tetragonal intermetallic Ti4FeRh in P4/mmm, tetragonal, (110) surface, 8.5 Å film | r2SCAN | work function 4.2 eV